First-principles data

tetragonal CaRh₂PdB (P4/mmm, tetragonal); DFT (r2SCAN); avg. Im ε_inter for λ from 800 to 2500 nm 20
CoPdAs (P4/nmm); DFT (r2SCAN); Re(ε) at 633 nm 3.0; imaginary permittivity ε″ at 633 nm 18
monoclinic ordered Y₂Se₂.₅S₀.₅ (C2/m, monoclinic); r²SCAN+rVV10 shifted to the HSE06 gap; n (λ = 589 nm, E nearly ⊥ ab) 2.67; refractive index n_b at 589 nm 2.75; 589 nm refractive index along an indicatrix axis inclined at 3° to a 2.81
orthorhombic ZrPd₃Au₂ (Cmmm, orthorhombic); DFT (r2SCAN); heat of formation -0.58 eV/atom
rhombohedral Rb₃PaPu₃Se₈ (R3̄m, rhombohedral); hybrid DFT (HSE06); calculated E_g 1.90 eV
orthorhombic CaIrAl₂ (Pnma, orthorhombic); DFT (r2SCAN); DOS at the Fermi level (SOC included) 0.20 per eV per atom; E_coh with spin-orbit coupling 4.70 eV/atom
orthorhombic La₄AgSnO (Cmcm, orthorhombic), recoil-free γ-ray resonance absorption by tin-119; DFT (r2SCAN); δ(Sn) relative to CaSnO₃ or SnO₂ 1.84 mm/s; quadrupole splitting ΔE_Q of Sn 0.62 mm/s; V_zz(Sn) -7.28 ×10²¹ V/m²; quadrupole asymmetry parameter for tin 0.43
tetragonal Mg₄Ni₃Cu (P4/mmm, tetragonal); DFT (r2SCAN); Re(ε) at 633 nm -5.9; imaginary permittivity ε″ at 633 nm 13
monoclinic Pt₅Sn (C2/m, monoclinic); DFT (r2SCAN); orbital-resolved DOS at E_F for Pt 5d (eV⁻¹ per Pt atom) 0.88; orbital-resolved DOS at E_F for Sn 5s (eV⁻¹ per Sn atom) 0.067; orbital-resolved DOS at E_F for Sn 5p (eV⁻¹ per Sn atom) 0.17
cubic LaMgZnAl (F4̄3m, cubic); DFT (r2SCAN); L* 82; redness (a*) 0.00; CIELAB b* -4; chroma (C*_ab) 4
trigonal potassium hexafluororhenate(IV) (P3̄m1, trigonal); DFT (r2SCAN); Bader partial charge averaged over K sites 0.92 e; Bader partial charge averaged over Re sites 2.51 e; Bader partial charge averaged over F sites -0.72 e
C14H11NO (P21); r²SCAN+rVV10 shifted to the HSE06 gap; threshold energy for direct absorption of 1 per micrometer 3.67 eV; calculated absorption edge offset above E_g 0.03 eV; threshold energy for direct absorption of 10 per micrometer 3.96 eV; direct absorption coefficient at 589 nm 0.00 per μm; ideal PCE at 0.5 μm absorber thickness (direct transitions only) 0.6 %
monoclinic Sc₄AsTe₂S (P2/m, monoclinic); DFT (r2SCAN); free-carrier plasma frequency 3.14 eV; RMS Fermi velocity 4.27 ×10⁵ m/s; figure of merit ρ_0λ 22.5 ×10⁻¹⁶ Ω m²; smallest intraband plasma frequency 2.04 eV; max. plasma freq. 3.65 eV; ρλ product along the best axis 17.4 ×10⁻¹⁶ Ω m²
tetragonal ScPd₅B (P4/mmm, tetragonal); DFT (r2SCAN); number of electrons in occupied 3d states per Sc atom 1.7; E_F-referenced center of mass of the occupied Sc 3d partial DOS -2.46 eV; number of electrons in occupied 4d states per Pd atom 9.3; E_F-referenced center of mass of the occupied Pd 4d partial DOS -2.85 eV; number of electrons in occupied 2p states per B atom 2.4; E_F-referenced center of mass of the occupied B 2p partial DOS -3.67 eV
rhombohedral scandium oxide (R3̄c, rhombohedral); r²SCAN shifted to the HSE06 gap; ordinary index n_o at 589 nm (E ⊥ c) 2.05; refractive index n_c at 589 nm 1.98 [lab value: Sc2O3 (Ia-3): refractive index 1.994 (at 589 nm); Sc2O3 (cubic, Ia-3): refractive index 1.9943 (at 589 nm)]
Rb4RhGeCl12 (P4/mmm); r²SCAN+rVV10; K/μ 1.90; compressional wave velocity 3.10 km/s; sound velocity v_T (shear mode) 1.72 km/s; Debye-averaged speed of sound 1.92 km/s; Θ_D 193 K; lower limit of lattice thermal conductivity 0.41 W/m-K
tetragonal LaY₄Mg (P4/mmm, tetragonal); DFT (r2SCAN); magnetization M 0.00 μB/atom
orthorhombic MgGe₂Te₃ (Immm, orthorhombic); r²SCAN+rVV10; Te 5p-band center vs. VBM (occupied states) -2.97 eV
orthorhombic CsBaZnF₆ (Imma, orthorhombic); DFT (r2SCAN); Bader partial charge averaged over Cs sites 0.94 e; Bader partial charge averaged over Ba sites 1.73 e; Bader partial charge averaged over Zn sites 1.73 e; Bader partial charge averaged over F sites -0.73 e
RbBeInBr4 (P21/m); r²SCAN+rVV10 shifted to the HSE06 gap; threshold energy for direct absorption of 1 per micrometer 4.61 eV; calculated absorption edge offset above E_g 0.33 eV; threshold energy for direct absorption of 10 per micrometer 4.67 eV; direct absorption coefficient at 589 nm 0.00 per μm; ideal PCE at 0.5 μm absorber thickness (direct transitions only) 0.0 %
tetragonal La₂YMg₃ (P4/mmm, tetragonal); DFT (r2SCAN); g(E_F) 1.09 per eV per atom
C15 NpIr₂; DFT (r2SCAN); volume magnetization μ_0M 0.77 T; spin polarisation at the Fermi level 47 %
orthorhombic Ni₃IrCu₂ (Fddd, orthorhombic); DFT (r2SCAN); free-carrier plasma frequency 3.98 eV; RMS Fermi velocity 2.80 ×10⁵ m/s; figure of merit ρ_0λ 12.1 ×10⁻¹⁶ Ω m²; smallest intraband plasma frequency 3.72 eV; max. plasma freq. 4.21 eV; ρλ product along the best axis 10.8 ×10⁻¹⁶ Ω m²
monoclinic Na₃U₂TiS₆ (C2/m, monoclinic); DFT (r2SCAN); E_F-referenced center of mass of the occupied S 3p partial DOS -3.91 eV